Simulation summary

Sr18Ni6O29 [Pmmm]
functional: r2SCAN meta-GGA
centre of the filled O p states: -1.70 eV

Cs2NiO3 [Cmcm]
functional: r2SCAN meta-GGA
centre of the filled O p states: -2.49 eV